## LaIrO3 (space group Pnma)
r2SCANh results
calculated band gap: 2.0 eV

## Cd30TiSe32 (space group P-43m)
r2SCAN+rVV10 results
energy of formation: -0.7 eV per atom

## orthorhombic potassium gallium oxide KGa3O5 (space group P2_12_12_1), (100) surface plane
r²SCAN results
surface energy: 1.0 J/m²

## orthorhombic nickel oxide Ni3O4 (space group Cmmm)
r2SCAN+U results
bulk modulus: 165 GPa

## rhodium metal
r²SCAN results
elongation of the equilibrium shape: 1
flatness of the equilibrium shape: 1
mean surface energy of the equilibrium shape: 2.44 J/m²
formation energy of a 5 nm particle: 0.265 eV per atom
sphericity of the equilibrium shape: 0.95

## orthorhombic ZnGaPS (space group Pmn2_1)
HSE06 results
calculated least direct gap: 2.60 eV
calculated band gap with spin-orbit coupling: 2.60 eV

## Hg2Nb2O7 (space group Fd-3m)
r²SCAN results
bulk modulus: 168 GPa

## triclinic sodium zirconium niobium oxide Na25ZrNb7O32 (space group P1)
r²SCAN results
energy of formation: -2.4 eV per atom

## cubic LuNi4In intermetallic (space group F-43m), (100) surface plane
r²SCAN results
remark: on (100), next to Lu and Ni
energy of NH3's fragments side by side in r2SCAN: -1.64 eV

## tetragonal lutetium protactinium oxide LuPaO4 (space group P4_2/mmc)
HSE06 results
calculated least direct gap: 4.64 eV
density: 10.44 g/cm³
energy above competing phases: -119 meV/atom

## cubic magnesium dimolybdate (space group Pa-3)
r²SCAN results
energy of formation: -2.3 eV per atom

## hexagonal sodium tantalum telluride NaTaTe2 (space group P6_3/mmc), (10-11) surface plane
r2SCAN+rVV10 results
surface energy: 0.6 J/m²